Simulation summary

r2SCAN predicts that CaRhAuGa2 (P4/nmm) has an Au-site V_zz of 14.0 ×10²¹ V/m², a gold electric field gradient (EFG) asymmetry parameter of 0.00, an unsigned quadrupole coupling constant (QCC) of Au of 185 MHz and a highest Au NQR frequency of 92.6 MHz. r2SCAN predicts that Au-197 Mossbauer data on tetragonal Ca5Au2N4 (P4/ncc) has a quadrupole splitting ΔE_Q of Au of -7.29 mm/s, an Au-site V_zz of -68.7 ×10²¹ V/m² and a gold electric field gradient (EFG) asymmetry parameter of 0.05. r2SCAN with spin–orbit coupling predicts that free carriers (electrons) in hexagonal BeS (P63mc) has a thermoelectric power at 300 K and a carrier density of 1e+18 cm⁻³ of -494 uV/K, a thermoelectric power at 300 K and a carrier density of 1e+19 cm⁻³ of -298 uV/K, a thermoelectric power at 300 K and a carrier density of 1e+20 cm⁻³ of -113 uV/K and a thermoelectric power at 300 K and a carrier density of 1e+21 cm⁻³ of -27 uV/K. r2SCAN+rVV10 predicts that triclinic InSe3 (P1) has an rms displacement of In along the a axis at 298 K of 0.121 Å, an In rms displacement from equilibrium along b, ⟨u_b²⟩^(1/2), at 298 K of 0.139 Å, an rms displacement of In along c at 298 K of 0.144 Å, an rms displacement of Se along the a axis at 298 K of 0.132 Å, a Se rms displacement from equilibrium along b, ⟨u_b²⟩^(1/2), at 298 K of 0.133 Å and an rms displacement of Se along c at 298 K of 0.131 Å. r2SCAN predicts that hexagonal Y3RhPt2In3 (P-62m) has a Pt-site V_zz of 34.7 ×10²¹ V/m² and a platinum electric field gradient (EFG) asymmetry parameter of 0.00. r2SCAN with spin–orbit coupling gives GdScV2O8 (I-4m2) a magnetic anisotropy energy density of 0.13 MJ/m³ and a magnetocrystalline energy of 0.12 meV per magnetic atom. r2SCAN gives MoIr2Ge3 (Pmc21) a molybdenum electric field gradient (EFG) asymmetry parameter of 0.07. r2SCAN with spin–orbit coupling gives holes in B2S3 (P21/c) a thermoelectric power at 900 K and a carrier density of 1e+18 cm⁻³ of 738 uV/K, a thermoelectric power at 900 K and a carrier density of 1e+19 cm⁻³ of 539 uV/K, a thermoelectric power at 900 K and a carrier density of 1e+20 cm⁻³ of 344 uV/K and a thermoelectric power at 900 K and a carrier density of 1e+21 cm⁻³ of 170 uV/K. r2SCAN gives Ba2AuIn3Ga4 (P-4m2) an unsigned quadrupole coupling constant (QCC) of Au of 90.5 MHz and a highest Au NQR frequency of 45.3 MHz. r2SCAN with HSE06 band edges predicts that Cl on O's site in BiScO4 (Cmmm) (site 4g at 0.31 0 0, in equilibrium with the phases into which the crystal would decompose) (remark: further charges may be stable) has an energy of formation for net charge +1 with the electron chemical potential at the VBM of 1.40 eV. r2SCAN predicts that a random solid solution of ZrxCr1−xO2 (x = 0.875) (P21/c) has a total spin moment per atom of 0.00 Bohr magnetons per atom and a (V − V_Vegard)/V_Vegard of 0.3 %. r2SCAN predicts that tetragonal La5Zn2Al (I4/mcm) has an unsigned quadrupole coupling constant (QCC) of Al of 0.270 MHz and a highest Al NQR frequency of 0.081 MHz. r2SCAN with spin–orbit coupling predicts that monoclinic MnAu4 (C2/m) has an orbital moment per Mn atom for M ∥ [−0.22 0 1] of 0.003 μ_B and a m_orb(Mn) for M ∥ b of 0.001 μ_B. r2SCAN+rVV10 gives Au-197 Mossbauer data on monoclinic Ba4AgAuI2 (P2/m) a quadrupole splitting ΔE_Q of Au of -0.51 mm/s, an Au-site V_zz of -4.79 ×10²¹ V/m² and a gold electric field gradient (EFG) asymmetry parameter of 0.25. HSE06 with spin–orbit coupling gives trigonal CaBe2As2 (P-3m1) an intrinsic S at 600 K of 9 uV/K. DD-RSH-CAM gives P on Si's site in ZnSiSb2 (I-42d) a (0/+1) CTL above the VBM of 0.70 eV, a (0/+1) CTL below the CBM of 0.39 eV, a (-1/0) CTL above the VBM of 0.81 eV and a (-1/0) CTL below the CBM of 0.28 eV.